Computed values

According to GGA-PBEsol, Al$_{4}$Cu in R$\bar{3}$m has a mean atomic volume of 15.0 A^3/atom.

According to HSE06, a neutral Se-on-S antisite in Ba$_{4}$SSe$_{3}$ in R$\bar{3}$m (32-atom cell) has a calculated max. energy gap near E$_{F}$ of 2.848 eV and a calculated ε(lowest unoccupied) − ε(highest occupied) of 2.848 eV.

At the LDA level, the AlZn$_{2}$PtY$_{4}$(11$\bar{2}$0) surface in R$\bar{3}$m (7.5 Å film) shows a workfunction of 3.16 eV.

According to GGA-PBEsol, Li replacing Si (site 2 of 2) in moganite (silicon(IV) oxide) in C2/c (1 in 18) has a total spin magnetic moment of the cell of 3 μ_B and a largest local magnetic moment (spin contribution) of 0.606 μ_B.

At the MACE-MPA-0 (machine-learned potential) level, Bi$_{2}$Sn$_{8}$AsP$_{3}$ in Pm (remark: doubtful: it relaxed to a cell whose proportions differ from the given one's by over 8%) shows a bulk modulus of 43 GPa.

According to HSE06, the gadolinium(III) fluoride(0 1 0) surface in Pnma (10.4 Å film) has a calculated E$_{gap}$ of 8.97 eV. As measured, GdF3 (Pnma) has a band gap of 11.0 eV (film).

According to r²SCAN+D3(BJ), a neutral Ti-on-Sn antisite (site 2 of 2) in Sn$_{3}$Ti$_{2}$S$_{10}$ in P$\bar{3}$m1 (45-atom cell) has a mean outward relaxation of the nearest neighbours around the defect of -0.084 angstrom and a maximum atomic displacement in the host lattice of 0.085 angstrom.

According to HSE06, the Cd$_{3}$Mg$_{2}$S$_{5}$(1 0 0) surface in Imm2 (8.1 Å film) has a calculated minimum direct energy gap of 3.284 eV.

According to r²SCAN, VNa$_{2}$KO$_{4}$ in I$\bar{4}$2m has an E$_{form}$ of -2.36 eV per atom.

At the PET-OMat-S (machine-learned potential) level, Bi$_{2}$La$_{8}$SbAs$_{3}$Te$_{2}$ in P$\bar{1}$ shows a bulk modulus of 56 GPa.

At the LDA level, a neutral Ag-on-In antisite in Mg9AgIn2 in P4/mmm (48-atom cell, from the pure elements) (remark: doubtful: it includes the strain energy of another functional's geometry) shows a formation energy of 0.16 eV.

At the HSE06 level, Ni$_{2}$PtCoFe$_{2}$ in P4mm shows a net magnetic moment μ of 1.67 Bohr magnetons per atom.

According to r²SCAN, the CoNbGe(0 1 0) surface in Pnma (5.6 Å film) has an average nearest-neighbor distance of 2.375 angstrom, a slab thickness between the outermost nuclei of 4.279 angstrom and a closest atom–atom distance of 2.310 angstrom.

At the BEEF-vdW level, a neutral Ga-on-In antisite (site 1 of 2) in Ga$_{3}$In$_{2}$BAs$_{6}$ in Pmm2 (24-atom cell, from the pure elements) (remark: doubtful: it includes the strain energy of another functional's geometry) shows a formation energy of -0.66 eV.

According to r²SCAN+D3(BJ)-ATM, a neutral Se vacancy (site 1 of 4) in In3Se2S in P3m1 (48-atom cell, from the pure elements) has a formation energy of 2.65 eV.

At the HSE06 level, monoclinic Rb3KAu2Sb2 in Pm, no. 6 shows a calculated max. energy gap near E$_{F}$ of 1.597 eV and a calculated ε(lowest unoccupied) − ε(highest occupied) of 1.597 eV.